KLu2FeO6 [R-3] was studied in CHGNet 0.3.0+D3(BJ) (machine-learned potential), where its lowest zone-center optical phonon frequency (negative if imaginary) equals 57.00 cm⁻¹.
orthorhombic zinc cadmium oxide Zn2CdO3 [Cmc2_1] was studied in r²SCAN, where its average volume per atom equals 13.1 Å³ per atom.
monoclinic BaSr3AsSbBr2 [Pm] was studied in PBEsol, where its average volume per atom equals 35.0 Å³ per atom.
Within MACE-MPA-0 (machine-learned potential), tetragonal CuSc3N2S2 [P-4m2] (remark: without LO-TO splitting) is found to have a highest Γ-point phonon frequency of 504 cm⁻¹.
rhombohedral Tl2PbGeBr6 [R3] was studied in r²SCAN, where its static k value equals 22.9.
Within HSE06, FeB-type TiSi [Pnma] is found to have a near-Fermi-level density of states (DOS, window half-width ≈ 0.2 eV) of 0.198 states/eV per atom.
orthorhombic La-Co-Pd compound LaCo3Pd2 [Cmmm] (-3% strain along the [010] axis, no transverse cell relaxation) was studied in r²SCAN, where its calculated energy gap equals 0.00 eV.
Within r²SCAN, orthorhombic Ga2AlBP4 [Amm2] is found to have an average volume per atom of 18.1 Å³ per atom.
Within LDA, monoclinic Y6In3PN2 [C2/m] (cell parameters taken from Sc6In3PN2) is found to have a near-Fermi-level density of states (DOS, window half-width ≈ 0.4 eV) of 0.455 states/eV per atom.
Measurements on unstrained WS2 (3R, R3m) find an optical gap of 2.07 eV. Within LDA, 3R-WS2 (+1% strain along the [11-20] axis, no transverse cell relaxation) is found to have a calculated energy gap of 0.96 eV.
tetragonal In4N2PAs [I-42m] was studied in PBEsol, where its average volume per atom equals 20.5 Å³ per atom.
Within PET-OMat-S+D3(BJ) (machine-learned potential), tetragonal copper aluminum iodide CuAlI4 [I-4] (remark: without LO-TO splitting) is found to have a highest Γ-point phonon frequency of 322 cm⁻¹.